DFT results

We ran r2SCAN+rVV10 on Ge2SSe (Amm2) (remark: doubtful) and found that its harmonic mean of the directional hole effective masses is 0.141 m₀.